Computed values

gas-phase dissociative electron attachment e⁻ + W(SiMe3)F5 → W(SiMe3)F4 + F⁻ by PBE0-D3(BJ)//ωB97X-D3(BJ) (remark: not checked against measurements) => 0 K thermochemical limit for the reaction 0.99 eV
gas-phase abstraction MoH2Cp2 + CH3 → MoHCp2 + CH4 by transition-state theory with Eckart tunneling on r2SCAN-D4//ωB97X-D3(BJ) (remark: not checked against measurements) => log10 k at 100 °C (high-pressure limit, k in cm³ molecule⁻¹ s⁻¹) -12.5, log10 k at 200 °C (high-pressure limit, k in cm³ molecule⁻¹ s⁻¹) -12.4, log10 k at 300 °C (high-pressure limit, k in cm³ molecule⁻¹ s⁻¹) -12.3, log10 k at 400 °C (high-pressure limit, k in cm³ molecule⁻¹ s⁻¹) -12.2
Mo monomer on W(110) with a quarter of the first-layer atoms replaced by Ir by r2SCAN+rVV10 (remark: the added element's arrangement is assumed) => distance to the closest W atom at the transition state for the easiest surface hop 2.32 Å, height h at the TS of the most favorable hop, above the top atom of the clean surface 1.83 Å, Bader charge at the saddle point of the lowest-barrier hop 0.06 e, absolute value of the Hirshfeld-projected spin moment on the adatom, easiest-hop TS 0.00 Bohr magnetons
180° domain wall on the (10-10) plane in wurtzite Al0.833Yb0.167N, the zigzag inversion boundary IDB*, one random arrangement of 216 sites by r2SCAN+rVV10 (remark: not checked against measurements) => γDW 201 mJ/m², mean areal energy barrier for flat-wall motion over one step 489 mJ/m²
gas-phase dissociative electron attachment e⁻ + ZnMe(SMe) → Zn(SMe) + CH3⁻ by r2SCAN-D4//ωB97X-D3(BJ) (remark: not checked against measurements) => 0 K thermochemical limit for the reaction 3.02 eV
gas-phase dissociative electron attachment e⁻ + MoO(OMe) → Mo(OMe)⁻ + O by PBE0-D3(BJ)//ωB97X-D3(BJ) (remark: not checked against measurements) => 0 K thermochemical limit for the reaction 6.00 eV
TiF4 surface species on an Al3Ti(110) slab with aluminum termination by rev-vdW-DF2 => ZPE change on adsorption 0.01 eV, sum of net atomic Bader charges over the adsorbate -2.08 e, work function change upon adsorption at one adsorbate per 1.4 nm² 0.19 eV, upper end of the adsorbate's harmonic vibrational spectrum 469 cm^-1
Br loss from SiBrCH3* to give SiCH3* and Br* on the Si-terminated (210) facet of TiSi (axis convention b < c < a) by harmonic transition-state theory on r2SCAN+rVV10//rev-vdW-DF2 (remark: the same calculation in rev-vdW-DF2 missed its lab check on barriers) => log₁₀ of the forward rate constant kf (s⁻¹) at 200 °C 9.9, log₁₀ of the forward rate constant kf (s⁻¹) at 300 °C 10.3, log₁₀ of the forward rate constant kf (s⁻¹) at 400 °C 10.6, log10(k_rev/s⁻¹) at 300 °C, per site at unit coverages 12.1